Calculated properties

| compound | case | method | Bader atomic charge of Pd [e] | Q_Bader(ligands, total) [e] | outward displacement of the Pd atom [angstrom] | shortest Pd–surface bond length [angstrom] | number of bonds still linking the Pd atom to the surface |
|---|---|---|---|---|---|---|---|
| (110) face of alpha-PdCl2 | top Pd atom (originally bonded to 4 Cl) carrying 1 N2H4, surface area of 1.55 nm² per cell | r2SCAN+rVV10 | 0.69 | 0.34 | 1.08 | 2.33 | 3 |